DFT results

Task: estimate the r²SCAN result for monoclinic Co₂CuIn₄ in C2/m, monoclinic (on the lattice of Co2CuAl4).
Answer: ⟨dNN⟩ 2.427 angstrom and mean first-shell distance ⟨R⟩ for the In site 2.666 angstrom

Task: estimate the GGA-PBEsol result for trigonal CsCrSO₆ in P312, trigonal (spins up-up-down).
Answer: ⟨dNN⟩ 1.840 angstrom